Computed values

compound	system	theory	remark	result
4H-silicon carbide	Hf substituting for Si, 4H polytype, charge 0, on the Si site with 4 C at 1.88 to 1.89 Å, atom: C with 4 Si at 1.91 to 1.92 Å, 3.0 Å from the defect	r2SCAN meta-GGA	-	QTAIM atomic charge of C in the ground state -2.72 e; Bader charge difference Δq of C (defective minus pristine crystal) 0.01 e
amorphous form of InGaZnO4	Ga atom (neighbours O at 1.83, 1.85 and 1.89 Å; nearest metal Ga at 3.10 Å; 2.04 Å from the defect) with the most spin in its sphere at an O vacancy (charge +1; the missing O was bonded to 1 In and 3 Ga; nearest metals Ga at 2.0 Å, Ga at 2.3 Å, Ga at 2.4 Å, In at 2.5 Å and Ga at 3.7 Å)	HSE06 on r2SCAN geometries	not checked against measurements; a learned potential made the glass; it may ionize in a larger cell; this method's Ga and In couplings were 30 to 70% too small in two measured radicals; the isotropic part lacks core polarization; this form is never the stable one in HSE06	isotropic ⁶⁹Ga hyperfine interaction A_iso 2429 MHz; smallest-magnitude ⁶⁹Ga A-tensor principal value 2361 MHz; ⁶⁹Ga hyperfine principal value (intermediate in magnitude) 2362 MHz; ⁶⁹Ga hyperfine tensor eigenvalue of greatest magnitude 2563 MHz
F-terminated Si(111) with one F per top-layer Si atom	etch step (*Si)3Si• + CF4(g) → (*Si)3SiF + CF3(g) (the dangling bond taking F from CF4), A = 1.15 nm² per surface cell	r2SCAN+rVV10	-	ZPVE correction to the activation barrier from the adsorbed state -0.07 eV; zero-point vibrational energy correction to the TS energy, with separated reactants as the zero of energy -0.05 eV; ZPE contribution to the adsorption energy of the unreacted adsorbed state 0.01 eV; zero-point correction to ΔE_r, non-interacting reactants to non-interacting products -0.05 eV
alpha-quartz silica	Fe substituting for Si, charge -2, spin 2, about C2 symmetry, nucleus: O with 2 Si at 1.60 to 1.61 Å, 3.54 Å from the atom with the most spin, mean of 2 alike	DD-PBE0 on HSE06 geometries	-	¹⁷O isotropic hyperfine coupling constant -0.03 MHz; oxygen-17 anisotropic hyperfine constant b, defined by A∥ = a + 2b -0.24 MHz; ¹⁷O quadrupole coupling constant -5.81 MHz; local spin population from Voronoi analysis 0.001 electrons
m-hafnium oxide	Sr substituting for Hf, total magnetic moment 2 μB for q = +2 and 1 μB for q = +1, metastable configuration at q = +2	DD-r2SCAN	-	configuration-coordinate difference ΔQ between the q = +2 and q = +1 equilibrium geometries 3.60 amu^½ Å; max. atomic displacement, +2/+1 0.18 Å
bare Ru(0001) slab	N,N-dimethylaniline adsorbed, in-plane cell area 1.01 nm², pressure of the gas 10 Pa	transition-state theory on optB88-vdW//r2SCAN+rVV10	not checked against measurements	log10(θ) at adsorption-desorption equilibrium for the intact molecule, 250 °C, reactions ignored 0.0
gas-phase reaction SiCl2(PH3)⁻ (weakly bound complex) → SiCl(PH3)⁻ + Cl	-	ωB97M-V//ωB97X-D3(BJ)	not checked against measurements; a ground state's spin is unsure	dissociation energy at 0 K 4.40 eV